| Formula | Space group | Case | Functional | Remark | Result |
|---|---|---|---|---|---|
| Pb2HfZrO6 | P4/mmm | - | LDA | - | calculated band gap 2.31 eV |
| cubic ordered FeCoSb₀.₅As₀.₅ | F4̄3m, cubic | - | GGA-PBE | - | largest atomic spin magnetic moment 2.890 Bohr magnetons |
| gamma-Sn₃N₄ | - | - | SevenNet-l3i5 (machine-learned potential) | - | ΔE_f 0.16 eV/atom |
| monoclinic ordered AlTa₀.₅Nb₀.₅O₄ | Cm, monoclinic | +1.2% isotropic strain within the (001) plane | GGA-PBE | doubtful | direction-averaged hole mass m_h (harmonic mean) 3.024 m₀ |